| Compound | Symmetry | Case | Functional | Result | experimental value |
|---|---|---|---|---|---|
| ZnO(110) | F-43m | 6.4 Å film | GGA-PBEsol | calculated band gap 1.34 eV | bulk ZnO (zinc blende, F-43m): band gap 3.27 eV |
| Sc2InN3 | I4/mmm | (110) surface, 4.5 Å film | PET-MAD-S 1.6+D3(BJ) (machine-learned potential) | surface energy 1.43 J/m2 | - |